Simulation summary

When tetragonal Zr12AuAl3 (No. 123) is calculated with r2SCAN, the shortest Zr–Al bond length is 3.06 angstrom, the shortest Zr–Zr distance is 3.07 angstrom and the shortest Zr–Au bond length is 3.09 angstrom.
When cubic BaSrYNbO6 (No. 216) is calculated with r2SCAN, the electron effective mass mn* (density of states) is 3.8 mₑ, the electron effective density of states (Nc) at 300 K is 1.9e+20 per cm³, the energy separation to the next conduction band is 0.00 eV, the hole effective mass mp* is 2.1 mₑ, the hole density-of-states effective mass is 6.6 mₑ and the 300 K effective density of valence-band states NV is 4.3e+20 per cm³.
When monoclinic Eu2(CN2)Br2 (No. 12) is calculated with r2SCAN + spin-orbit coupling, the spin-only saturation magnetization μ₀M_s is 1.04 T.
We ran r2SCAN+U on triclinic Bi25TiO39 (No. 1) and found that its per-atom electron population of the occupied O(2p) states is 4.8 and its occupied O 2p band centre relative to EF is -5.18 eV.
When tetragonal Ba8HfTi7O24 (No. 107) is calculated with r2SCAN, the per-atom electron population of the occupied O(2p) states is 5.1 and the VBM-referenced center of mass of the occupied O 2p partial DOS is -2.10 eV.
We ran r2SCAN on tetragonal SrPdAgSb2 (No. 129) and found that its interband ε2 at 3 eV is 10 and its interband ε2 at 5 eV is 7.6.
When triclinic Sc5MgZr2 (No. 2) is calculated with r2SCAN, the resistivity–mean free path product along the worst axis is 63.3 ×10⁻¹⁶ Ω m².
When monoclinic ScHf2Zr3N6 (No. 12) is calculated with r2SCAN, the density of states at the Fermi energy including spin-orbit interaction is 0.27 per eV per atom and the cohesive energy including spin-orbit coupling is 7.12 eV per atom.